First-principles data

According to DFT (r2SCAN), C on Si's site next to F on O's site in α-quartz SiO2 in P3221 (in its lowest form at each charge) (remark: not checked against measurements) has an Ω<sub>rel</sub> at q = 0 of -2.4 Å³.

According to a mean-field microkinetic model on rev-vdW-DF2 (worse than guessing on published processes), the RhH(PF<sub>3</sub>)<sub>4</sub>/O<sub>2</sub> thermal ALD process for Rh on Rh(111) (doses: 10 Pa for 2 s then 100 Pa for 10 s, with 5 s purges) (remark: this model missed its lab check; rests on which adsorbates are assumed to crowd each other; the film may be impure) has a lower bound of the atomic layer deposition temperature window, scanned over 50–400 °C of 50 °C and an upper temperature limit of the ALD window (scanned from 50 to 400 °C) of 50 °C.